GGA-PBEsol predicts that rhombohedral Cr2NiO6Sn (R3) has a largest spin moment on one atom of 2.506 μB.